Computed values

* Si dangling bond back-bonded to three C atoms near the interface of SiO$_2$ on the polar (0001) and (000-1) faces of 4H-SiC, 0.8 Å into the 4H-SiC from interface 1, the Si face, (0001), of 4H-SiC against SiO2, total charge 0, reaction: Si-H → bare Si + H in a nearby bond: r2SCAN meta-GGA (remark: one path at one site in one model; the bonds that change differ from those named; the reactants have a lower arrangement; the same calculation in HSE06 missed its lab check) energy of the initial state relative to the neutral passivated site alone 0.05 eV